Computed values

Sr2ZnAsP (space group Cmc21) by r2SCAN+rVV10 and r2SCAN -> stiffness coefficient c$_{44}$ 25.0 GPa, stiffness coefficient c$_{55}$ 41.7 GPa, stiffness coefficient c$_{66}$ 40.9 GPa
ZnCr2O7 (space group P21) by r²SCAN -> stiffness coefficient c$_{11}$ 66.1 GPa, stiffness coefficient c$_{12}$ 1.2 GPa, stiffness coefficient c$_{13}$ 20.1 GPa, stiffness coefficient c$_{22}$ 13.0 GPa, stiffness coefficient c$_{23}$ 5.8 GPa, stiffness coefficient c$_{33}$ 35.0 GPa
LiFeSiO$_{4}$ (space group Pc, monoclinic) by r2SCAN+U and HSE06 -> stiffness coefficient c$_{11}$ 104 GPa, stiffness coefficient c$_{12}$ 26.4 GPa, stiffness coefficient c$_{13}$ 35.6 GPa, stiffness coefficient c$_{22}$ 86.1 GPa, stiffness coefficient c$_{23}$ 45.2 GPa, stiffness coefficient c$_{33}$ 226 GPa
MgHg$_{2}$Te$_{3}$ (space group Cc, monoclinic) by r2SCAN+rVV10 and r2SCAN -> stiffness coefficient c$_{46}$ -5.4 GPa
Ba5Ru2O10 (space group C2221) by r2SCAN and HSE06 -> stiffness coefficient c$_{44}$ 33.8 GPa, stiffness coefficient c$_{55}$ 38.3 GPa, stiffness coefficient c$_{66}$ 32.5 GPa
digallium tritelluride (space group Imm2, orthorhombic) by r2SCAN+rVV10 and r2SCAN -> stiffness coefficient c$_{11}$ 77.3 GPa, stiffness coefficient c$_{12}$ 6.2 GPa, stiffness coefficient c$_{13}$ 18.2 GPa, stiffness coefficient c$_{22}$ 65.0 GPa, stiffness coefficient c$_{23}$ 19.4 GPa, stiffness coefficient c$_{33}$ 43.7 GPa
Cu6TaNbS8 (space group P-4m2) by r²SCAN -> stiffness coefficient c$_{11}$ 76.9 GPa, stiffness coefficient c$_{12}$ 36.7 GPa, stiffness coefficient c$_{13}$ 14.8 GPa, stiffness coefficient c$_{33}$ 99.0 GPa, stiffness coefficient c$_{44}$ 20.1 GPa, stiffness coefficient c$_{66}$ 42.1 GPa
Y$_{2}$MnO$_{4}$(AsO$_{4}$) (space group I$\bar{4}$m2, tetragonal) by r2SCAN+U and HSE06 -> stiffness coefficient c$_{11}$ 237 GPa, stiffness coefficient c$_{12}$ 49.4 GPa, stiffness coefficient c$_{13}$ 92.4 GPa, stiffness coefficient c$_{33}$ 330 GPa, stiffness coefficient c$_{44}$ 59.1 GPa, stiffness coefficient c$_{66}$ 17.9 GPa
CuInGeS$_{4}$ (space group I$\bar{4}$, tetragonal) by r²SCAN -> stiffness coefficient c$_{11}$ 62.7 GPa, stiffness coefficient c$_{12}$ 25.9 GPa, stiffness coefficient c$_{13}$ 39.1 GPa, stiffness coefficient c$_{33}$ 64.5 GPa, stiffness coefficient c$_{44}$ 34.7 GPa, stiffness coefficient c$_{66}$ 26.1 GPa
Mn(SO$_{2}$)$_{2}$(AsF$_{6}$)$_{2}$ (space group Fdd2, orthorhombic) by r2SCAN+U and HSE06 -> stiffness coefficient c$_{44}$ 7.1 GPa, stiffness coefficient c$_{55}$ 6.8 GPa, stiffness coefficient c$_{66}$ 10.0 GPa
Ba$_{3}$InRuIrO$_{9}$ (space group P6$_{3}$mc, hexagonal) by r2SCAN and HSE06 -> stiffness coefficient c$_{11}$ 217 GPa, stiffness coefficient c$_{12}$ 82.5 GPa, stiffness coefficient c$_{13}$ 81.7 GPa, stiffness coefficient c$_{33}$ 236 GPa, stiffness coefficient c$_{44}$ 15.7 GPa
CuZnGaSe$_{3}$ (space group Cm, monoclinic) by r²SCAN -> stiffness coefficient c$_{44}$ 37.2 GPa, stiffness coefficient c$_{55}$ 32.2 GPa, stiffness coefficient c$_{66}$ 23.3 GPa, stiffness coefficient c$_{15}$ -3.0 GPa, stiffness coefficient c$_{25}$ -9.0 GPa, stiffness coefficient c$_{35}$ 13.6 GPa
Cu$_{2}$GaAlTe$_{4}$ (space group I$\bar{4}$2m, tetragonal) by r2SCAN+rVV10 and r2SCAN -> stiffness coefficient c$_{11}$ 81.4 GPa, stiffness coefficient c$_{12}$ 47.8 GPa, stiffness coefficient c$_{13}$ 47.1 GPa, stiffness coefficient c$_{33}$ 82.7 GPa, stiffness coefficient c$_{44}$ 36.9 GPa, stiffness coefficient c$_{66}$ 37.3 GPa
TiSnO$_{4}$ (space group Cm, monoclinic) by r²SCAN -> stiffness coefficient c$_{44}$ 82.5 GPa, stiffness coefficient c$_{55}$ 129 GPa, stiffness coefficient c$_{66}$ 76.0 GPa, stiffness coefficient c$_{15}$ 28.5 GPa, stiffness coefficient c$_{25}$ 67.9 GPa, stiffness coefficient c$_{35}$ 28.3 GPa
Cu3TaSe2S2 (space group Cmm2) by r²SCAN -> stiffness coefficient c$_{44}$ 20.1 GPa, stiffness coefficient c$_{55}$ 19.7 GPa, stiffness coefficient c$_{66}$ 36.2 GPa
scandium tantalate (space group Pnc2, orthorhombic) by r²SCAN -> stiffness coefficient c$_{44}$ 81.9 GPa, stiffness coefficient c$_{55}$ 68.8 GPa, stiffness coefficient c$_{66}$ 109 GPa
Zn$_{2}$FeSbO$_{6}$ (space group R3, rhombohedral) by r2SCAN+U and HSE06 -> stiffness coefficient c$_{11}$ 342 GPa, stiffness coefficient c$_{12}$ 163 GPa, stiffness coefficient c$_{13}$ 129 GPa, stiffness coefficient c$_{33}$ 281 GPa, stiffness coefficient c$_{44}$ 74.9 GPa, stiffness coefficient c$_{14}$ 3.4 GPa
TiTa(PO$_{4}$)$_{3}$ (space group R3c, rhombohedral) by r²SCAN -> stiffness coefficient c$_{11}$ 241 GPa, stiffness coefficient c$_{12}$ 115 GPa, stiffness coefficient c$_{13}$ 88.4 GPa, stiffness coefficient c$_{33}$ 79.1 GPa, stiffness coefficient c$_{44}$ 52.6 GPa, stiffness coefficient c$_{14}$ -11.2 GPa
SrV$_{4}$O$_{10}$ (space group Cm, monoclinic) by r2SCAN+U and HSE06 -> stiffness coefficient c$_{44}$ 52.0 GPa, stiffness coefficient c$_{55}$ 35.6 GPa, stiffness coefficient c$_{66}$ 56.6 GPa, stiffness coefficient c$_{15}$ 0.5 GPa, stiffness coefficient c$_{25}$ -3.4 GPa, stiffness coefficient c$_{35}$ 6.8 GPa
Ni$_{2}$VO$_{3}$(PO$_{4}$) (space group Cm, monoclinic) by r2SCAN+U and HSE06 -> stiffness coefficient c$_{11}$ 232 GPa, stiffness coefficient c$_{12}$ 82.2 GPa, stiffness coefficient c$_{13}$ 103 GPa, stiffness coefficient c$_{22}$ 189 GPa, stiffness coefficient c$_{23}$ 117 GPa, stiffness coefficient c$_{33}$ 214 GPa
MgMnTi(PO$_{4}$)$_{3}$ (space group Cc, monoclinic) by PBEsol+U -> stiffness coefficient c$_{11}$ 186 GPa, stiffness coefficient c$_{12}$ 84.7 GPa, stiffness coefficient c$_{13}$ 86.0 GPa, stiffness coefficient c$_{22}$ 229 GPa, stiffness coefficient c$_{23}$ 99.5 GPa, stiffness coefficient c$_{33}$ 202 GPa
Ag$_{2}$Ga$_{2}$Te$_{3}$S (space group C2, monoclinic) by r2SCAN+rVV10 and r2SCAN -> stiffness coefficient c$_{44}$ 21.2 GPa, stiffness coefficient c$_{55}$ 14.7 GPa, stiffness coefficient c$_{66}$ 27.7 GPa, stiffness coefficient c$_{15}$ -9.4 GPa, stiffness coefficient c$_{25}$ 1.4 GPa, stiffness coefficient c$_{35}$ 2.0 GPa
AgInAl$_{4}$Te$_{8}$ (space group C2, monoclinic) by r2SCAN+rVV10 and r2SCAN -> stiffness coefficient c$_{44}$ 26.0 GPa, stiffness coefficient c$_{55}$ 13.2 GPa, stiffness coefficient c$_{66}$ 26.5 GPa, stiffness coefficient c$_{15}$ 0.6 GPa, stiffness coefficient c$_{25}$ 0.1 GPa, stiffness coefficient c$_{35}$ -0.5 GPa
BiRuO4 (space group Pc) by r2SCAN and PBEsol+U -> stiffness coefficient c$_{46}$ -33.2 GPa
langasite-type Ba$_{3}$Co$_{3}$(TeO$_{6}$)(PO$_{4}$)$_{2}$ by r2SCAN+U and HSE06 -> stiffness coefficient c$_{11}$ 109 GPa, stiffness coefficient c$_{12}$ 56.3 GPa, stiffness coefficient c$_{13}$ 74.8 GPa, stiffness coefficient c$_{33}$ 166 GPa, stiffness coefficient c$_{44}$ 39.9 GPa, stiffness coefficient c$_{14}$ 6.2 GPa
strontium zinc oxysulfide (space group P6$_{3}$mc, hexagonal) by r²SCAN -> stiffness coefficient c$_{11}$ 122 GPa, stiffness coefficient c$_{12}$ 54.2 GPa, stiffness coefficient c$_{13}$ 47.3 GPa, stiffness coefficient c$_{33}$ 96.5 GPa, stiffness coefficient c$_{44}$ 35.6 GPa
Ag$_{3}$VTe$_{4}$ (space group P$\bar{4}$3m, cubic) by r2SCAN+rVV10 and r2SCAN -> stiffness coefficient c$_{11}$ 38.2 GPa, stiffness coefficient c$_{12}$ 13.8 GPa, stiffness coefficient c$_{44}$ 6.2 GPa
K6MgO4 (space group P63mc) by r²SCAN -> stiffness coefficient c$_{11}$ 63.5 GPa, stiffness coefficient c$_{12}$ 27.1 GPa, stiffness coefficient c$_{13}$ 25.3 GPa, stiffness coefficient c$_{33}$ 70.1 GPa, stiffness coefficient c$_{44}$ 21.9 GPa
HfP$_{2}$Se$_{6}$ (space group R3, rhombohedral) by r2SCAN+rVV10 and r2SCAN -> stiffness coefficient c$_{11}$ 58.3 GPa, stiffness coefficient c$_{12}$ 17.9 GPa, stiffness coefficient c$_{13}$ 2.0 GPa, stiffness coefficient c$_{33}$ 26.4 GPa, stiffness coefficient c$_{44}$ 7.8 GPa, stiffness coefficient c$_{14}$ -0.4 GPa
AgZnInSe$_{3}$ (space group Cm, monoclinic) by r2SCAN+rVV10 and r2SCAN -> stiffness coefficient c$_{44}$ 20.5 GPa, stiffness coefficient c$_{55}$ 17.7 GPa, stiffness coefficient c$_{66}$ 11.6 GPa, stiffness coefficient c$_{15}$ -1.6 GPa, stiffness coefficient c$_{25}$ -5.1 GPa, stiffness coefficient c$_{35}$ 7.0 GPa
LaBi$_{3}$Ti$_{3}$O$_{12}$ (space group Pc, monoclinic) by r²SCAN -> stiffness coefficient c$_{46}$ -0.8 GPa
SrBi2Nb2O9 (space group Cmc21) by r²SCAN -> stiffness coefficient c$_{44}$ 41.3 GPa, stiffness coefficient c$_{55}$ 60.3 GPa, stiffness coefficient c$_{66}$ 57.8 GPa